Computed values

Compound, Symmetry, Case, Functional, Remark, Result
"the aqueous cleavage of the Ga-O bond of Ga(OH)2(H2O)-OSn(OH)3 (a cluster model of an oxide of In, Ga, Zn or Sn, such as IGZO or ITO) by H3PO4", -, "3 further explicit waters, etchant at 1 mol/L, a path on which the metal first binds the new group", PBE0-D3(BJ)/SMD//B3LYP-D4, "this method missed its lab check; no saddle was found, so a constrained structure stands in for it; includes the metal's uptake of water; the metal may hold too few waters; forms with a further bridge, which can be much lower, were left out", "Gibbs energy at 25 °C of the second transition state, where the gallium–oxygen bond breaks, referenced to infinitely separated reactants -52.6 kJ/mol"
"adsorbed HfCl4 on hydroxylated bixbyite-type In2O3(111), 3.4 bridging OH/nm²", -, "molecular adsorption, coverage 0.56 nm⁻²", r2SCAN+rVV10, "at best metastable, as a reacted form is lower in r2SCAN+rVV10; a bond of the surface opens", deformation energy of the surface 2.85 eV; molecular deformation energy on adsorption 2.23 eV; interaction energy of the deformed adsorbate and surface -8.17 eV; adsorption energy contribution from nonlocal vdW correlation -0.59 eV; ΔE_ZPE on adsorption 0.02 eV; maximum harmonic frequency of the adsorbate 337 1/cm
Al, "Fm-3m, cubic", "relaxed [111] tensile loading at a fixed hydrostatic pressure of 4 GPa, with the pressurized crystal as the stress and strain reference", DFT (r2SCAN), -, true stress at 1% tensile strain 1.46 GPa; true stress at 2.5% tensile strain 3.46 GPa; true stress at 5% tensile strain 6.37 GPa; true stress at 7.5% tensile strain 8.89 GPa; true stress at 10% tensile strain 11.0 GPa; true stress at 12.5% tensile strain 12.7 GPa
"Ru(0001), with a quarter layer of O in hcp hollows (2×2)", -, "MoF6 adsorbed, 1.01 nm² cell", transition-state theory on r2SCAN+rVV10, not checked against measurements, "Arrhenius activation energy for molecular desorption (250 °C) 1.19 eV; log10 A (s⁻¹), molecular desorption, 250 °C 16.7; base-10 logarithm of the rate constant for desorption of the intact molecule in s⁻¹ at 150 °C 2.5; base-10 logarithm of the rate constant for desorption of the intact molecule in s⁻¹ at 250 °C 5.3; base-10 logarithm of the rate constant for desorption of the intact molecule in s⁻¹ at 350 °C 7.1; base-10 logarithm of the rate constant for desorption of the intact molecule in s⁻¹ at 450 °C 8.4"
SrTiO3 (perovskite), -, "(110) layer lattice-matched to SrRuO3 by in-plane strain, space group No. 9, Cc", DFT (LDA), not checked against measurements, "strain energy referenced to the fully relaxed, stress-free cell 1.3 meV per formula unit; average biaxial stress (+ tensile, − compressive) 0.6 GPa; biaxial strain ε (ε > 0 for tension) 0.28 %"
"hydroxylated monoclinic ZrO2(-111), with 4.5 bridging OH per nm², carrying the product of O-H* + MoO2Cl2 → O-MoO2Cl* + HCl", -, "reaction MoO2Cl* + H2 → (MoO2Cl·H2)* (with its H-H bond parted), 10 Pa gas pressure, 1.33 nm² cell", transition-state theory on HSE06-D3(BJ)//r2SCAN+rVV10, not checked against measurements; the precursor's own reaction is doubtful; with estimated vibrations, "log10 of the first-order rate constant for reaction of the adsorbed species, in s⁻¹, at 250 °C -5.2"
one hydrogen atom at an oxygen vacancy site in amorphous InGaZnO4 with a low density of 4.75 g/cm³, -, averaged over 3 sites surrounded by 3 In, hybrid DFT (HSE06), a learned potential made the glass; not checked against measurements, "minimum one-step migration barrier of H from a metal cation to a lattice oxygen, giving OH, in the +1 charge state 1.27 eV; ΔE‡ of the lowest-barrier H hop among metals, defect charge +1 2.02 eV"
2H-MoS2, -, interstitial carbon (C(i)), hybrid DFT (HSE06), a lower state may be missing; this method missed its lab check, max. stable charge state q 0.00 e